First-principles data

At the ωB97M-V//r²SCAN+rVV10 level, the etch step (*NH)2(*O)SiF + HF(g) + HF(g) → (*NH)(*O)SiF2···*NH2 + HF(g) (HF adding across the Si-N back bond, with a second HF as the proton's relay; NH in place of two of the site's O neighbours) on α-cristobalite SiO2(101) with 4.9 Q3 silanols per nm² (1.63 nm² surface cell) (remark: not checked against measurements) shows a joint adsorption energy of both molecules prior to reaction, with negative values for bound states of -0.88 eV, a reaction energy from the separated reactants to the separated products of -0.29 eV, a ΔE (separated reactants → separated products, best site) of -0.50 eV and an E(adsorbed products) − E(separated reactants) of -0.90 eV.

According to HSE06-D3(BJ)//r²SCAN+rVV10 with a CCSD(T) cluster correction, the etch step (*N)2(*NH)GeF + HF(g) + H2O(g) → (*N)2GeF2···*NH2 + H2O(g) (HF adding across the Ge-N back bond (to *NH), with H2O as the proton's relay; Ge in place of the reacting Si atom) on β-Si3N4(0001) surface with 6.0 NH2 groups and 6.0 NH groups per nm² (1.50 nm² surface cell) (remark: not checked against measurements) has a simultaneous adsorption energy of both reactant molecules (below zero when bound) of -1.09 eV, a reaction energy from separated reactants to separated products of 0.14 eV, a final-state energy relative to the separated reactants (products still adsorbed) of -0.45 eV and a desorption energy E_des of the volatile product of 0.59 eV.

At the RPBE//r²SCAN+rVV10 level, the etch step (*Si)2SiF2 + HF(g) + NH3(g) → (*Si)SiF3 + *SiH + NH3(g) (HF breaking the Si-Si back bond, with NH3 as the proton's relay; once the site has reacted with 1 HF) on Si(100)-(2×1) surface with every surface dimer terminated by one H per atom (1.18 nm² surface cell) (remark: not checked against measurements) shows a joint adsorption energy of both molecules prior to reaction, with negative values for bound states of -0.29 eV, a reaction energy from the separated reactants to the separated products of -0.74 eV, an E(adsorbed products) − E(separated reactants) of -0.64 eV and a desorption energy of the volatile product of -0.09 eV.

According to RPBE//r²SCAN+rVV10, the etch step (*Ge)2(*SiH)GeF + HF(g) + H2O(g) → (*Ge)2GeF2 + *SiH2 + H2O(g) (HF breaking the Ge-Si dimer bond, with H2O as the proton's relay) on Si0.5Ge0.5(100) 2×1 with a single H bonded to each dimer atom (1.22 nm² surface cell) (remark: not checked against measurements; one random arrangement of the alloy) has a joint adsorption energy of both molecules prior to reaction, with negative values for bound states of -0.42 eV, a reaction energy from the separated reactants to the separated products of -0.28 eV, an E(adsorbed products) − E(separated reactants) of -0.26 eV and a desorption energy of the volatile product of -0.02 eV.

At the ωB97M-V//r²SCAN+rVV10 level, the etch step *In + *OH + HF(g) + HF(g) → *In-F + HF(g) + H2O(g) (HF turning OH into H2O, with a second HF as the proton's relay, with its F going to In) on a-InGaZnO4 surface, OH coverage 6.9 nm⁻² (1.16 nm² surface cell) (remark: not checked against measurements; one patch of a glass that a learned potential made; the surface is metastable, as it has a lower form) shows a joint adsorption energy of both molecules prior to reaction, with negative values for bound states of -1.41 eV, a reaction energy from the separated reactants to the separated products of -0.44 eV, an E(adsorbed products) − E(separated reactants) of -1.69 eV and a total desorption energy of both volatile products of 1.25 eV.

According to r²SCAN+rVV10, the etch step (*Ge)2(*GeH)GeH + HF(g) + NH3(g) → (*Ge)2(*GeH)GeF + H2(g) + NH3(g) (HF replacing H, with NH3 as the proton's relay) on (100) germanium with a 2×1 dimer reconstruction and every dimer atom singly H-terminated (1.28 nm² surface cell) (remark: not checked against measurements) has a simultaneous adsorption energy of both reactant molecules (below zero when bound) of -1.04 eV, a reaction energy from separated reactants to separated products of -0.37 eV, a final-state energy relative to the separated reactants (products still adsorbed) of -0.84 eV and an energy cost of releasing both volatile products from the surface into the gas phase of 0.47 eV.

According to RPBE//r²SCAN+rVV10, the etch step *TiCl2 + *O + HF(g) + H2O(g) → *TiCl2-F + *O-H + H2O(g) (HF splitting its H-F bond over TiCl2 and O, with H2O as the proton's relay) on chlorinated rutile TiO2(110), with 2.6 terminal Cl and 2.6 bridging Cl per nm² (at a site where one Ti atom starts bonded to O at 1.83, O at 1.84, O at 1.96, O at 2.01, Cl at 2.47, Cl at 2.50 Å, 1.15 nm² cell) (remark: not checked against measurements; includes the strain of a crowded layer; sensitive to the slab's thickness) has a joint adsorption energy of both molecules prior to reaction, with negative values for bound states of -0.65 eV.